Calculated properties

r2SCAN+rVV10 run on m-ZrO2 (011) slab in vacuum (P21/c, 8 cation layers), clean surface, 1×2 supercell (remark: the same calculation in HSE06 missed its lab check; the k-mesh can miss a band edge) finished: mean bulk-based ionization potential (IP) of the top and bottom surfaces = 6.29 eV
HSE06 on r2SCAN+rVV10 geometries run on free-standing (011) slab of nonpolar orthorhombic (Pbcn) HfO2 with 5 cation layers, clean slab, indexed to a 4.9 × 5.7 × 5.2 Å bulk cell (remark: not checked against measurements; it may have no barrier to the lower form; only metastable; the k-mesh can miss a band edge) finished: ionisation energy (mean of both faces) = 7.36 eV, mean of the top- and bottom-surface EAs = 1.85 eV, calculated energy band gap (counting any surface states) = 5.50 eV
HSE06 on r2SCAN+rVV10 geometries run on T-phase (P42/nmc) Hf0.5Zr0.5O2 (110) film with 6 layers of metal ions and vacuum on both sides, Miller indices referred to a 3.6 × 3.6 × 5.2 Å cell, alternating Hf and Zr planes, 2 O each replaced by 2 F per surface per 26 Å² cell (remark: this method missed its lab check; it may have no barrier to the lower form; only metastable; the k-mesh can miss a band edge) finished: mean bulk-based ionization potential (IP) of the top and bottom surfaces = 9.09 eV